Calculated properties

- the reaction AlF3* → AlF2* + F* on Rh(100): rev-vdW-DF2 Al-F separation at the saddle point for the dissociating bond 2.46 Å, magnitude of the imaginary vibrational wavenumber at the saddle point, slab kept rigid 177 cm⁻¹, q_Bader(ads) at the TS -0.08 e, ZPE correction to the forward barrier -0.03 eV